Simulation summary

We ran r2SCAN+rVV10 on Ag2TlCsI4 (P4/mcc) (element: Ag) and found that its minimum phonon wavenumber over q = 0 optical modes and cell-doubling modes (r²SCAN with a dispersion correction) is 19 cm-1. When Al2CuNaTe4 (I-42m) (element: Cu) is calculated with r2SCAN+rVV10, the minimum phonon wavenumber over q = 0 optical modes and cell-doubling modes (r²SCAN with a dispersion correction) is 29 cm-1.